DFT results

According to RPBE, the (001) surface of CuSbP2 (space group I-42d) (slab: large) has a COOH adsorption energy using the revised PBE functional of Hammer, Hansen and Nørskov of -0.54 eV, a HCOO adsorption energy using the revised PBE functional of Hammer, Hansen and Nørskov of -0.39 eV and a RPBE adsorption energy difference (COOH minus HCOO) of -0.15 eV. At the RPBE level, the (011) face of orthorhombic nickel germanide (space group Pnma, orthorhombic) (slab: large) shows a COOH adsorption energy using the revised PBE functional of Hammer, Hansen and Nørskov of -0.20 eV, a HCOO adsorption energy using the revised PBE functional of Hammer, Hansen and Nørskov of -0.89 eV and a RPBE adsorption energy difference (COOH minus HCOO) of 0.69 eV.